At the PET-OMat-S (machine-learned potential) level, ZrTaSi2 [No. 11] shows a lowest ω_opt(Γ) (< 0 if imaginary) of 111.5 cm^-1.